First-principles data

Within transition-state theory on rev-vdW-DF2//r2SCAN+rVV10, phenol adsorbed on methylated amorphous SiO2 (a model of SiOCH), with 2.8 Si-CH3 and 1.4 OH per nm² (1.45 nm² cell, gas at 10 Pa) (remark: not checked against measurements; one patch of a glass that a learned potential made; the slab may have a lower form) is found to have a log10 of the equilibrium fractional coverage by the intact molecule at 250 °C, ignoring reactions of -6.5.
MoO2Br2 adsorbed on bare TiN(100) (1.16 nm² cell, gas at 10 Pa) was studied in transition-state theory on r2SCAN+rVV10 (remark: not checked against measurements), where its log10 of the equilibrium fractional coverage by the intact molecule at 250 °C, ignoring reactions equals 0.0.
Within transition-state theory on optB88-vdW//r2SCAN+rVV10, MoO2Br2 adsorbed on Si(100)-2×1:H, with a single H on every dimer atom (1.18 nm² supercell, gas pressure 10 Pa) (remark: not checked against measurements) is found to have a log10 of the equilibrium fractional coverage by the intact molecule at 250 °C, ignoring reactions of -8.5.
Trimethylgallium adsorbed on a full inhibitor layer of (dimethylamino)trimethylsilane (bound by SiMe3(NMe2) + H* → SiC3H9* + C2H7N; 2.7 per nm²) on a-Al2O3 with a surface OH coverage of 7.2 per nm² (1.11 nm² supercell, gas pressure 10 Pa) was studied in transition-state theory on HSE06-D3(BJ)//r2SCAN+rVV10 (remark: not checked against measurements; one patch of a glass that a learned potential made; the slab has a lower form; with estimated vibrations), where its log10 of the equilibrium fractional coverage by the intact molecule at 250 °C, ignoring reactions equals -6.4.
Triethylaluminium adsorbed on a full inhibitor layer of (dimethylamino)trimethylsilane (bound by SiMe3(NMe2) → SiC5H14N* + ½ H2; 1.9 per nm²) on clean Ru(0001) surface (1.57 nm² supercell, gas pressure 10 Pa) was studied in transition-state theory on rev-vdW-DF2//r2SCAN+rVV10 (remark: not checked against measurements; the inhibitors move aside, over an unknown barrier; with estimated vibrations), where its log10 of the equilibrium fractional coverage by the intact molecule at 250 °C, ignoring reactions equals -8.2.
Within transition-state theory on ωB97M-V//r2SCAN+rVV10, bis(ethylcyclopentadienyl)ruthenium adsorbed on a full inhibitor layer of bis(dimethylamino)dimethylsilane (bound by SiMe2(NMe2)2 + H* → SiC4H12N* + C2H7N; 1.7 per nm²) on a-HfO2 with a surface OH coverage of 6.7 per nm² (1.19 nm² supercell, gas pressure 10 Pa) (remark: not checked against measurements; one patch of a glass that a learned potential made; with estimated vibrations) is found to have a log10 of the equilibrium fractional coverage by the intact molecule at 250 °C, ignoring reactions of -6.3.
Within transition-state theory on HSE06-D3(BJ)//r2SCAN+rVV10, MoOF4 adsorbed on a full inhibitor layer of acetylacetone (enol) (bound by Hacac + NH2* → C5H7O2* + NH3; 3.4 per nm²) on amorphous Si3N4 surface with 4.3 NH2 nm⁻² and 4.3 NH nm⁻² (1.16 nm² supercell, gas pressure 10 Pa) (remark: not checked against measurements; one patch of a glass that a learned potential made; the slab has a lower form; with estimated vibrations) is found to have a log10 of the equilibrium fractional coverage by the intact molecule at 400 °C, ignoring reactions of -3.3.
Within transition-state theory on optB88-vdW//r2SCAN+rVV10, Mo(CO)6 adsorbed on a full inhibitor layer of butanoic acid (bound by nPrCOOH → C4H7O* + O* + ½ H2; 3.9 per nm²), less one molecule per cell, on bare Mo(110) (1.54 nm² cell, gas at 10 Pa) (remark: not checked against measurements; it binds more strongly between the inhibitors; rates may be too high at low temperature; with estimated vibrations) is found to have a log10 of the equilibrium fractional coverage by the intact molecule at 250 °C, ignoring reactions of -8.4.
Tricarbonyl(trimethylenemethane)ruthenium adsorbed on a full inhibitor layer of ethanol (bound by EtOH + OH* → C2H5O* + H2O; 4.7 per nm²), less one molecule per cell, on amorphous Ta2O5 with 4.7 OH per nm² (1.27 nm² cell, gas at 10 Pa) was studied in transition-state theory on rev-vdW-DF2//r2SCAN+rVV10 (remark: not checked against measurements; one patch of a glass that a learned potential made; the slab has a lower form; with estimated vibrations), where its log10 of the equilibrium fractional coverage by the intact molecule at 250 °C, ignoring reactions equals -9.3.
HfI4 adsorbed on a full inhibitor layer of butanethiol (bound by BuSH → C4H9* + S* + ½ H2; 2.7 per nm²), less one molecule per cell, on clean W(110) surface (1.48 nm² supercell, gas pressure 10 Pa) was studied in transition-state theory on rev-vdW-DF2//r2SCAN+rVV10 (remark: not checked against measurements; with estimated vibrations), where its log10 of the equilibrium fractional coverage by the intact molecule at 250 °C, ignoring reactions equals 0.0.
Bis(tert-butylimido)bis(dimethylamido)molybdenum adsorbed on clean Cu(111) surface (1.48 nm² supercell, gas pressure 10 Pa) was studied in transition-state theory on rev-vdW-DF2//r2SCAN+rVV10 (remark: this method missed its lab check on desorption), where its log10 of the equilibrium fractional coverage by the intact molecule at 250 °C, ignoring reactions equals -7.2.
Within transition-state theory on r2SCAN+rVV10, HfCl4 adsorbed on a full inhibitor layer of butanethiol (bound by BuSH + OH* → C4H9S* + H2O; 3.0 per nm²) on hydroxylated m-ZrO2(-111) with 4.5 bridging OH/nm² (1.33 nm² supercell, gas pressure 10 Pa) (remark: not checked against measurements; with estimated vibrations) is found to have a log10 of the equilibrium fractional coverage by the intact molecule at 250 °C, ignoring reactions of 0.0.
B2H6 adsorbed on Si0.5Ge0.5(100)-2×1 surface with one chlorine atom bonded to each end of every dimer (1.22 nm² supercell, gas pressure 10 Pa) was studied in transition-state theory on r2SCAN+rVV10 (remark: not checked against measurements; one random arrangement of the alloy), where its log10 of the equilibrium fractional coverage by the intact molecule at 250 °C, ignoring reactions equals -8.7.
MoF6 adsorbed on amorphous WO3 with 4.1 OH per nm² (a model of tungsten's native oxide) (1.46 nm² cell, gas at 10 Pa) was studied in transition-state theory on r2SCAN+rVV10 (remark: not checked against measurements; one patch of a glass that a learned potential made), where its log10 of the equilibrium fractional coverage by the intact molecule at 250 °C, ignoring reactions equals -7.1.
Within transition-state theory on optB88-vdW//r2SCAN+rVV10, MoCl5 adsorbed on a full inhibitor layer of ethanol (bound by EtOH + OH* → C2H5O* + H2O; 4.1 per nm²), less one molecule per cell, on a-TiO2 with a surface OH coverage of 4.1 per nm² (1.46 nm² supercell, gas pressure 10 Pa) (remark: not checked against measurements; one patch of a glass that a learned potential made; with estimated vibrations) is found to have a log10 of the equilibrium fractional coverage by the intact molecule at 400 °C, ignoring reactions of -3.8.